Calculations on Zr5Ru6Ga (Immm) with r2SCAN yield an average volume per atom of 16.7 Å3/atom. With r2SCAN, we obtain for BaIrGa4 (Pmma) an elastic tensor component C44 of 36.7 GPa, an elastic tensor component C55 of 18.9 GPa and an elastic tensor component C66 of 56.0 GPa.